At the DFT (r2SCAN) level, KAgO in I4/mmm (at 300 K) shows a lattice component of thermal conductivity (κl) of 2.6 W/m-K, an isotopically pure κph of 2.7 W/m-K, a κ_lat (grain size 100 nm) of 1.8 W/m-K, a lattice thermal diffusivity (D_lat) of 1.6 mm²/s, an isochoric volumetric heat capacity of 1.69 MJ/(m³ K) and a Cv-weighted anharmonic phonon linewidth as % of frequency of 2.3.
According to r²SCAN+U, CaCrB3O7 in Cmme (at 600 K) has an a-axis phonon thermal conductivity κph of 5.0 W/m-K, a lattice thermal conductivity along [010] of 6.0 W/m-K and a lattice thermal conductivity along the c axis of 5.3 W/m-K.
At the r²SCAN+rVV10 level, orthorhombic Cs2Mn3S4 (cesium manganese sulfide) in Ibam (at 300 K) shows an a-axis phonon thermal conductivity κph of 2.3 W/m-K, a lattice thermal conductivity along [010] of 2.0 W/m-K and a lattice thermal conductivity along the c axis of 1.5 W/m-K.
According to r²SCAN+rVV10, VWSe2S2 in P-6m2 (at 600 K) has an a-axis phonon thermal conductivity κph of 39 W/m-K, a lattice thermal conductivity along [010] of 39 W/m-K and a lattice thermal conductivity along the c axis of 0.90 W/m-K.